We ran r2SCAN+rVV10 on triclinic SbCl₂F₅ in P-1 and found that its energy above hull (E_hull) is 40 meV/atom, its E_coh per atom is 3.07 eV atom⁻¹, its density ρ is 3.07 g cm⁻³ and its formation energy with SOC is -1.835 eV atom⁻¹.
We ran r2SCAN+rVV10 on tetragonal AgAu₂GaTe₄ in I-42m and found that its electric field gradient Vzz at Ag is 1.66 ×10²¹ V/m², its quadrupole asymmetry parameter for silver is 0.00, its electric field gradient Vzz at Ga is -0.44 ×10²¹ V/m², its quadrupole asymmetry parameter for gallium is 0.00, its absolute value of the nuclear quadrupole coupling constant of gallium is 1.82 MHz and its Ga NQR frequency ν_NQR (highest line) is 0.909 MHz.
We ran r2SCAN+rVV10 on CaAu2Br8 in I422 and found that its absolute value of the nuclear quadrupole coupling constant of bromine is 438 MHz and its Br NQR frequency ν_NQR (highest line) is 221 MHz.
We ran r2SCAN meta-GGA on monoclinic La₈CoSn₂ in C2/m and found that its formation energy is -0.4 eV atom⁻¹.
When rhombohedral Sc₂TeSe in R-3m is calculated with r2SCAN meta-GGA, the selenium 4p occupation number per atom is 4.7 and the occupied Se 4p band center relative to the Fermi level is -5.48 eV.
We ran r2SCAN meta-GGA on orthorhombic VNiPt in Pmmm and found that its vanadium 3d occupation number per atom is 3.9, its occupied V 3d band center relative to the Fermi level is -2.18 eV, its nickel 3d occupation number per atom is 8.8, its occupied Ni 3d band center relative to the Fermi level is -1.93 eV, its platinum 5d occupation number per atom is 8.9 and its occupied Pt 5d band center relative to the Fermi level is -4.27 eV.
We ran HSE06 hybrid DFT on orthorhombic Cs₂Ni₃S₄ in Fmmm and found that its calculated smallest direct gap is 2.80 eV and its calculated SOC-corrected band gap is 2.41 eV.
We ran HSE06 hybrid DFT on orthorhombic CsH₂SI in Pmma and found that its calculated electronic band gap is 4.7 eV.
When tetragonal Ti₂NbGe in P4/mmm is calculated with r2SCAN meta-GGA, the worst-axis resistivity scaling figure of merit ρ0 × λ is 15.4 ×10⁻¹⁶ Ω m².
We ran r2SCAN meta-GGA on orthorhombic Mg₃IrPd₂ in Cmmm and found that its interband part of Im ε(ω) at a photon energy of 0.5 eV is 41, its interband part of Im ε(ω) at a photon energy of 0.75 eV is 37, its interband part of Im ε(ω) at a photon energy of 1 eV is 34, its interband part of Im ε(ω) at a photon energy of 1.25 eV is 27, its interband part of Im ε(ω) at a photon energy of 1.5 eV is 22 and its interband part of Im ε(ω) at a photon energy of 2 eV is 16.
We ran r2SCAN meta-GGA on rhombohedral CaNiCu₂ in R-3m and found that its average QTAIM atomic volume of Ca is 13.0 Å³, its average QTAIM atomic volume of Ni is 15.5 Å³ and its average QTAIM atomic volume of Cu is 16.0 Å³.
When monoclinic CaNiGe₂O₆ in P2₁/c is calculated with r2SCAN+U, the absolute value of the nuclear quadrupole coupling constant of nickel is 16.7 MHz and the Ni NQR frequency ν_NQR (highest line) is 8.94 MHz.